Calculations on a Ga atom (bonded to 4 O at 1.80 to 1.94 Å) in low-density a-InGaZnO4 model with ρ = 5.24 g·cm⁻³ (defect-free, quenched sample 2) with LAK on r2SCAN geometries (remark: such values missed their lab check; a learned potential made the glass; the sign means little, as η is near 1) yield a quadrupole coupling C_Q of ⁷¹Ga of 20.6 MHz.